Calculated properties

Q: What does r2SCAN+rVV10 give for C₃H₂N₂O₃ (P2₁/c)?
A: The elastic constant C11 is 25.8 GPa, the elastic constant C12 is 16.8 GPa, the elastic constant C13 is 11.6 GPa, the elastic constant C22 is 22.8 GPa, the elastic constant C23 is 8.4 GPa and the elastic constant C33 is 91.1 GPa.

Q: What does r2SCAN+rVV10 give for NiCoS₄ (P2/m)?
A: The elastic constant C46 is -5.9 GPa.

Q: What does DFT (r2SCAN) give for Fe₂RuSi (F4̄3m)?
A: The elastic constant C11 is 313 GPa, the elastic constant C12 is 189 GPa and the elastic constant C44 is 127 GPa.

Task: estimate the DFT (r2SCAN) result for SrCuAs (P6₃/mmc).
Answer: elastic constant C11 153 GPa, elastic constant C12 36.9 GPa, elastic constant C13 29.4 GPa, elastic constant C33 95.5 GPa and elastic constant C44 38.9 GPa

Q: What does r2SCAN+rVV10 give for C8H8NO9Pr (P-1)?
A: The elastic constant C45 is -0.8 GPa, the elastic constant C46 is 3.2 GPa and the elastic constant C56 is 2.6 GPa.

Task: estimate the r2SCAN+U result for CaLa₂Cr₂Ti₂O₁₂ (C2).
Answer: elastic constant C11 333 GPa, elastic constant C12 115 GPa, elastic constant C13 107 GPa, elastic constant C22 311 GPa, elastic constant C23 144 GPa and elastic constant C33 331 GPa

Q: What does DFT (r2SCAN) give for BaPd₅As₂ (Immm)?
A: The elastic constant C11 is 133 GPa, the elastic constant C12 is 65.3 GPa, the elastic constant C13 is 67.0 GPa, the elastic constant C22 is 186 GPa, the elastic constant C23 is 61.3 GPa and the elastic constant C33 is 134 GPa.

Q: What does DFT (r2SCAN) give for ordered Ge₀.₄₃₇₅Si₀.₅₆₂₅ (P1)?
A: The elastic constant C44 is 76.6 GPa, the elastic constant C55 is 76.6 GPa, the elastic constant C66 is 48.5 GPa, the elastic constant C14 is 0.0 GPa, the elastic constant C15 is 0.0 GPa and the elastic constant C16 is 0.0 GPa.